## Al4Se2SiSn (I-4, no. 82)
rSCAN results
remark: doubtful: it includes the strain energy of another functional's geometry
E_form: -0.34 eV atom⁻¹

## B2NbV (Amm2, no. 38)
DFT-PBEsol results
E_form: -0.83 eV atom⁻¹

## HfHg2Zr3 (P4mm, no. 99)
DFT (r2SCAN) results
E_form: -0.20 eV atom⁻¹

## WAl (Pm-3m)
DFT-PBEsol results
E_form: 0.34 eV atom⁻¹

## TiW3 (P4/mmm, no. 123)
hybrid DFT (HSE06) results
E_form: 0.01 eV atom⁻¹

## Ba4O12PbZr3 (Im-3m, no. 229)
WC results
E_form: -2.99 eV atom⁻¹

## Al2As5GaIn2 (I-4m2, no. 119)
PET-MAD-S 1.6 (machine-learned potential) results
E_form: -0.47 eV atom⁻¹

## Al2As2Ga2PSb (Fmm2, no. 42)
hybrid DFT (HSE06) results
E_form: -0.47 eV atom⁻¹